Calculated properties

Q: What does r2SCAN give for the Si(Ge)–Sb(Ge) complex in tetragonal germanium(IV) oxide (net charge +1 e) (remark: such values missed their lab check)?
A: The Ge 2p XPS binding energy shift from the pristine host (initial-state approximation, one atom 4.2 Å away from the defect center) is 0.24 eV and the Ge 2p XPS binding energy shift from the pristine host (initial-state approximation, one atom 4.4 Å away from the defect center) is 0.38 eV.